DFT-r2SCAN run on Mo10PSi5 (C2), neutral silicon vacancy (next to 8 Mo and 2 P), supercell size: 32 atoms, reference: pure elements finished: formation enthalpy = 1.3 eV
PET-OMat-S (machine-learned potential) run on Br6Rb2V (Fm-3m), neutral interstitial helium, supercell size: 36 atoms, reference: pure elements finished: formation enthalpy = 0.3 eV
DFT-HSE06 run on G-phase Al16Ni7Ti6, neutral titanium vacancy, supercell size: 29 atoms, reference: pure elements (remark: doubtful: it includes the strain energy of another functional's geometry) finished: formation enthalpy = 2.8 eV
DFT-PBEsol run on AlMgO4Sc (Imma), neutral interstitial fluorine, supercell size: 28 atoms, reference: pure elements finished: formation enthalpy = 0.9 eV